Calculated properties

| crystal | space group | functional | calculated minimum direct band gap [eV] |
|---|---|---|---|
| FeSn2F6 | P1 | r2SCAN+U | 2.54 |
| IrP$_{2}$ (iridium phosphide) | P2$_{1}$/c | HSE | 2.12 |